Calculations on tetragonal AlMoV2 (space group P4/mmm) with r²SCAN yield a size of the Mo NMR quadrupolar coupling C_Q of 1.78 MHz, a highest pure quadrupole resonance frequency of molybdenum of 0.533 MHz, an electric field gradient (EFG) V_zz at aluminum nuclei of 1.26 ×10²¹ V/m², an Al quadrupolar asymmetry parameter η_Q of 0.00, a size of the Al NMR quadrupolar coupling C_Q of 4.45 MHz and a highest pure quadrupole resonance frequency of aluminum of 1.34 MHz. Calculations on orthorhombic NiBaF5 (space group P212121) with r²SCAN+U yield a formation energy of -3.0 eV/atom. Calculations on tetragonal BiLa2 (space group I4/mmm) with r²SCAN+rVV10 yield a ⟨V_Bader⟩(La) of 28.8 Å^3 and a ⟨V_Bader⟩(Bi) of 43.6 Å^3. With r²SCAN shifted to the HSE06 gap, we obtain for monoclinic RuGaCa2O6 (space group P21/c) a calculated onset–gap separation (E_onset − E_gap) of 0.37 eV, a threshold energy for direct absorption of 10 per micrometer of 2.90 eV, an α_direct at λ = 589 nm of 0.00 per μm and an ideal solar cell efficiency for a 0.5 μm thick absorber with direct absorption only of 8.5 %. Calculations on CoSnSb (space group F-43m) with r²SCAN yield a wavelength of the dip in R(λ) of 400 nm and a reflectivity at the bottom of the spectral dip of 42 %. With r²SCAN+rVV10, we obtain for Y4Bi3As (space group Cmmm) an unscreened free-carrier plasma energy ħω_p of 2.03 eV, a minimum Drude plasma frequency over polarization directions of 1.92 eV, a lowest plasmon energy of 15.19 eV, an absorptance averaged over the solar spectrum in the opaque limit of 60 %, a VLT (10 nm film) of 37 % and a spectral width of the hyperbolic regime of 0.00 eV. With r²SCAN, we obtain for hexagonal Sn3La10Te3 (space group P-62m) a tin site moment of -0.05 Bohr magnetons. Calculations on tetragonal Co3Fe5 (space group P4/mmm) with r²SCAN yield a spontaneous magnetization of 2.45 T and a degree of spin polarisation at the Fermi energy of -6 %. Calculations on monoclinic NpNaI4 (space group C2/m) with r²SCAN+rVV10 yield a net magnetization of 0.7 Bohr magnetons per atom. Calculations on Sr2NiF6 (space group P42/mnm) with HSE yield a calculated VBM–CBM gap of 6.4 eV. Calculations on triclinic MnI2F (space group P-1) with HSE yield a largest unsigned sphere-projected magnetic moment among manganese sites of 3.99 Bohr magnetons. With r²SCAN, we obtain for LaHfRh2 (space group P4/mmm) a wavelength of the dip in R(λ) of 410 nm and a reflectivity at the bottom of the spectral dip of 39 %. With r²SCAN+rVV10, we obtain for monoclinic AgTe (space group C2/m) an ε_1 at 633 nm of 0.72 and an ε_2 at 633 nm of 3.8. Calculations on LiMoBr6 (space group C2/m) with r²SCAN+U+rVV10 yield a Mo–Br nearest-neighbor distance of 2.47 Å and a Li–Br nearest-neighbor distance of 2.60 Å. With HSE, we obtain for MgMoFe4 (space group F-43m) a calculated VBM–CBM gap of 0.0 eV. Calculations on orthorhombic Pt5RuHf2 (space group Pbam) with r²SCAN yield an interband part of Im ε(ω) at a photon energy of 0.5 eV of 42, an interband part of Im ε(ω) at a photon energy of 0.75 eV of 32, an interband part of Im ε(ω) at a photon energy of 1 eV of 27, an interband part of Im ε(ω) at a photon energy of 1.25 eV of 20, an interband part of Im ε(ω) at a photon energy of 1.5 eV of 18 and an interband part of Im ε(ω) at a photon energy of 2 eV of 22.